Computed values

With r²SCAN on HSE06 geometries, we obtain for the Sc(Ga)–V(Ga) center in wurtzite gallium nitride (P63mc, No. 186) (charge 0, spin 3/2, about Cs symmetry, nucleus: Ga with 4 N at 1.93 to 1.95 Å, 1.93 Å from the atom with the most spin, mean of 2 alike) a CQ(⁶⁹Ga) of 10.4 MHz and an integrated spin magnetization in the atom's Voronoi volume of -0.007 electrons.
Calculations on an O atom (bonded to 2 In and 1 Zn; 3.02 Å from the defect) at two interstitial H from a split H2 (charge 0; as one H on metal and a hydroxyl; the metals nearest to either H are Zn at 1.6 Å, In at 2.7 Å, In at 2.8 Å, Zn at 2.8 Å and In at 3.1 Å) in amorphous In-Ga-Zn oxide (In:Ga:Zn = 2:1:2) with r2SCAN meta-GGA (remark: not checked against measurements; a learned potential made the glass; with the core hole its sign may differ) yield an O 1s binding energy shift without final-state effects, relative to the O average in the defect-free film of -0.58 eV and a change in the atom's initial-state O 1s binding energy on introducing the defect of 0.13 eV.
With rev-vdW-DF2, we obtain for H2O adsorbed on Al-terminated D023-ZrAl3(110) (remark: this method missed its lab check on binding energies) a ΔG_ads (harmonic approximation, 200 °C, 10 Pa) of 0.49 eV, a ΔG_ads (harmonic approximation, 300 °C, 10 Pa) of 0.70 eV and a ΔG_ads (harmonic approximation, 400 °C, 10 Pa) of 0.91 eV.
Calculations on a Zn atom (bonded to 3 O and 1 H; to 4 O without the defect; 1.75 Å from the defect) at interstitial H (charge -1; as H on metal; nearest metals Zn at 1.6 Å, Zn at 1.8 Å, Ga at 3.2 Å, Ga at 3.4 Å and Zn at 3.5 Å) in amorphous GaZnO_x (Ga/Zn = 1/2) with r2SCAN meta-GGA (remark: such values missed their lab check; a learned potential made the glass; usually not the lowest form at this charge; includes a lasting rearrangement of the glass) yield a nuclear quadrupole coupling constant C_Q of ⁶⁷Zn of 44.3 MHz and an electric field gradient asymmetry parameter of 0.53.
Calculations on the aqueous cleavage of the Sn-O bond of SnF3-OSi(OH)3 (a cluster model of a silicate of Sn) by HF (3 further explicit waters, etchant at 1 mol/L, a path on which the metal first binds the new group) with ωB97M-V/SMD//B3LYP-D4 (remark: this method missed its lab check; includes the metal's uptake of water; the metal may hold too few waters; forms with a further bridge, which can be much lower, were left out) yield a G(product complex) − G(separated reactants) at 25 °C of -125.1 kJ mol⁻¹.
Calculations on one impact of a neutral 35 eV Ar atom on Mo(110), with half a layer of O in threefold hollows (2×1) (incident along the normal, aimed at a point 0.1 Å from the highest atom, which is O, on a line that passes 0.10 Å from O 1.1 Å above the top and 1.65 Å from Mo at the top, slab at 0 K, depths below the host's highest atom, negative above it) with r²SCAN molecular dynamics (remark: one trajectory, not a mean) yield a potential energy change at 1 fs of -0.01 eV, a potential energy change at 6 fs of 0.12 eV, a potential energy change at 11 fs of 1.70 eV, a potential energy change at 16.1 fs of 8.50 eV, a potential energy change at 23.1 fs of 16.58 eV and a potential energy change at 52.8 fs of 13.25 eV.
With r²SCAN ΔSCF on r²SCAN+rVV10 geometries, we obtain for a Ta atom (in C16H41N4Ta; bonded to 4 N, and to O of the surface) of reacted Ta(NtBu)(NEt2)3 (turned into C16H41N4Ta (with H2 from the slab, on O)) on amorphous Al2O3 with a surface OH density of 7.2 nm⁻² (adsorption density 0.45 nm⁻²) (remark: its lab check passed, but had no case like this; one small patch, and a learned potential made the glass; the surface is metastable, as it has a lower form; its calibration, in a metal, may not carry over; other products may be lower; less sure for a transition metal in a compound) a Ta 4f7/2 binding energy (referenced to the vacuum level of the adsorbate-free surface, calibrated to one measured line) of 29.59 eV.
Calculations on the reaction AlH3I* → AlH2I* + H* on Al/Cu-terminated θ-CuAl2(101) with harmonic transition-state theory on r²SCAN+rVV10//rev-vdW-DF2 (remark: the same calculation in rev-vdW-DF2 missed its lab check on barriers; no saddle was found on the path) yield a base-10 logarithm of the forward reaction rate constant in s⁻¹ at 200 °C of 11.2, a base-10 logarithm of the forward reaction rate constant in s⁻¹ at 300 °C of 11.6, a base-10 logarithm of the forward reaction rate constant in s⁻¹ at 400 °C of 11.9 and a 300 °C reverse rate constant per site at unit coverages, log10(k/s⁻¹) of 9.3.
With r²SCAN-D4/SMD//B3LYP-D4, we obtain for the wet acid-etch step hydrolysing the Hf-O bond of Hf(OSiH3)2(OH)-OSiH3, a cluster model of Hf silicate, with H3O⁺ in water (with 3 extra water molecules treated explicitly, 1 mol L⁻¹ etchant, via hydrolysis) (remark: this method missed its lab check; includes the metal's uptake of water; the metal may hold too few waters; forms with a further bridge, which can be much lower, were left out) a reactant-complex free energy at 25 °C, referenced to the free reactants of -59.8 kJ mol⁻¹, a Gibbs free energy of activation for Hf–O bond cleavage at 25 °C relative to the separated reactants of 0.0 kJ mol⁻¹ and a G(product complex) − G(separated reactants) at 25 °C of -23.6 kJ mol⁻¹.
With r²SCAN+rVV10//rev-vdW-DF2, we obtain for the dissociation of adsorbed AlH(CH3)2 into adsorbed Al(CH3)2 and H on N(CH3)2-precovered Al/Sc-terminated Al3Sc(111) (4.3 N(CH3)2/nm²) (simulation cell of 1.16 nm² in the surface plane) (remark: the same calculation in rev-vdW-DF2 missed its lab check on clean surfaces' barriers) an activation energy (Ea) relative to the adsorbed reactant state of 0.13 eV and a transition-state energy relative to the separately adsorbed products of 0.40 eV.
With r2SCAN meta-GGA, we obtain for an O atom (bonded to 3 Ga; 3.78 Å from the defect) at interstitial H (charge +1; as a hydroxyl; nearest metals Ga at 2.4 Å, Ga at 2.5 Å, Ga at 2.6 Å, Ga at 3.0 Å and Ga at 3.4 Å) in amorphous InGaO_x (In/Ga = 1/5) (remark: such values missed their lab check; a learned potential made the glass) a NQCC C_Q for ¹⁷O of 4.85 MHz and an electric field gradient asymmetry parameter of 0.20.
Calculations on the O atom (of those within 4 Å) whose 1s level changes most at an O vacancy (charge 0) in amorphous InZnO_x (In/Zn = 1/2) with r²SCAN with half a core hole (remark: such values missed their lab check; a learned potential made the glass; some sites may ionize in a larger cell; some sites aren't minima in HSE06; some sites include a lasting rearrangement of the glass) yield an O K-edge XAS onset shift vs. the same atom without the defect (mean of the 8 sites with 2 In and 2 Zn nearest neighbors) of -0.40 eV, an O K-edge XAS onset shift vs. the same atom without the defect (mean of the 3 sites with 1 In and 2 Zn nearest neighbors) of -0.18 eV, an O K-edge XAS onset shift vs. the same atom without the defect (mean of the 9 sites with 1 In and 3 Zn nearest neighbors) of -0.38 eV, an O K-edge absorption centroid shift relative to the same atom without the defect, averaged over 26 sites of -0.07 eV, an O K-edge absorption centroid shift relative to the same atom without the defect, minimum over 26 sites of -0.35 eV and an O K-edge absorption centroid shift relative to the same atom without the defect, maximum over 26 sites of 0.33 eV.
Calculations on an O atom (bonded to 3 Zn at 1.91 to 1.96 Å) in amorphous GaZnO_x (Ga/Zn = 1/5) (melt-quench model no. 4, without defects) with r2SCAN meta-GGA (remark: such values missed their lab check; a learned potential made the glass) yield a NQCC C_Q for ¹⁷O of 3.76 MHz and an electric field gradient asymmetry parameter of 0.62.
Calculations on a substrate-free Hf0.5Zr0.5O2 film 8 cation layers thick, cut parallel to the (110) plane of the monoclinic P21/c crystal (alternating Hf and Zr planes, 1 HF adsorbed per 38 Å² cell on each surface) with r²SCAN+rVV10 (remark: not checked against measurements; sensitive to the arrangement of H) yield a mean bond length of F bound to 1 cation (at the face with the lower vacuum level) of 1.93 Å, a mean Bader charge of F bound to 1 cation (at the face with the lower vacuum level) of -0.73 e, an average bond length of 3-fold coordinated O at the surface with the lower vacuum level of 2.09 Å, an average Bader charge of O bonded to 3 cations at the surface with the lower vacuum level of -1.30 e, an average bond length of OH bonded to 2 cations on the surface with the lower vacuum level of 2.17 Å and a mean net charge per OH from Bader analysis (bound to 2 cations, lower-vacuum-level face) of -0.69 e.
With r2SCAN meta-GGA, we obtain for the Cr(Mg) defect in cubic ordered Mg0.25Zn0.75Se (P-43m, No. 215) (ordered phase of the alloy) a shortest Cr–Se bond length, q = +2 of 2.38 Å, a Δr(Cr) from the lattice site, q = +2 of 0.02 Å, a shortest Cr–Se bond length, q = +1 of 2.46 Å, a Δr(Cr) from the lattice site, q = +1 of 0.12 Å, a shortest Cr–Se bond length, q = 0 of 2.52 Å and a Δr(Cr) from the lattice site, q = 0 of 0.02 Å.
Calculations on Si(OEt)4 adsorbed on a free monolayer of MoS2, with one top S in 16 missing (adsorbed without dissociation, 0.72/nm²) with RPBE-D3//r²SCAN+rVV10 (remark: not checked against measurements) yield an E_ads (negative for stable adsorption) of -0.84 eV.